Computed values

tetragonal Ba4Zr3TiO12 (P4/mmm) / r²SCAN / number of electrons in occupied 2p states per O atom 5.1 / band center ε_2p − E_VBM of occupied O states -1.77 eV
rhombohedral LiMg2ReH6 (R-3m) / r²SCAN / dNN(Re–H) 1.74 Å / dNN(Li–H) 1.90 Å / dNN(Mg–H) 2.18 Å